First-principles data

When cubic FePdAl2 [Fm-3m] is calculated with r2SCAN, the bulk modulus is 140 GPa.